DFT results

At the r²SCAN+rVV10 level, a (001) slab of Sr3Al2N4 [#52] shows an ionization energy of 2.35 eV.
At the HSE06 level, Ru2GaP [#4] shows a calculated band gap of 0.44 eV.
According to r2SCAN, ReB6O12 [#2] has a formation energy of -2.27 eV per atom.
According to RPA, on RPBE's structures, a (010) slab of ZrGaGe2 [#63] (sites: 1) has an adsorption energy of H in the RPA of -0.22 eV, an adsorption energy of OH in the RPA of -0.22 eV and an adsorption energy of H less that of OH in the RPA of 0.00 eV.